- (101) surface of α-cristobalite SiO2 with 4.9 Q³ silanols/nm², band of the N-C stretch of CH3 bonded to N (mixed with the skeletal bend at Hf bonded to three N and two O; N-C stretch of CH2 bonded to C and N; one mode per cell) at the reacting site after the step O-H* + Hf(NEtMe)4 → O-Hf(NEtMe)3* + HNEtMe, 1.6 nm² cell: rev-vdW-DF2 (remark: the product may have lower forms) average length of the stretching bonds 1.455 angstrom